Simulation summary

[r2SCAN meta-GGA] Na2BeF4 (space group P-3m1): net spin moment = 0.00 μB/atom